free-standing (110) slab of polar orthorhombic (Pca21) HfO₂ with 8 cation layers, polar along c, each face carrying 3 NH in place of 3 O per 36 Å²; r2SCAN+rVV10 (remark: not checked against measurements); Δd_1,2/d_bulk (cation layers counted from the surface, average of both surfaces) -1.4 %; Δd_2,3/d_bulk (cation layers counted from the surface, average of both surfaces) -1.4 %; Δd_3,4/d_bulk (cation layers counted from the surface, average of both surfaces) 2.7 %; Δd_4,5/d_bulk (cation layers counted from the surface, average of both surfaces) -1.4 %
free-standing (100) slab of polar orthorhombic (Pca21) Hf₀.₅Zr₀.₅O₂ with 4 cation layers, P ∥ c, alternating Hf/Zr planes, unpassivated; r2SCAN+rVV10 (remark: this method missed its lab check; it may have no barrier to the lower form; only metastable); percentage change from bulk in the separation of cation layers 1 and 2 (labelled from the positively polarised face) 1.4 %; percentage change from bulk in the separation of cation layers 2 and 3 (labelled from the positively polarised face) 1.8 %; percentage change from bulk in the separation of cation layers 3 and 4 (labelled from the positively polarised face) 2.0 %
slab model of the monoclinic ZrO₂ (111) surface (P21/c, free-standing, 5 cation layers), O → NH substitution, 2 per 49 Å² on each side; r2SCAN+rVV10 (remark: not checked against measurements); Δd_1,2/d_bulk (cation layers counted from the surface, average of both surfaces) -1.4 %; Δd_2,3/d_bulk (cation layers counted from the surface, average of both surfaces) 0.1 %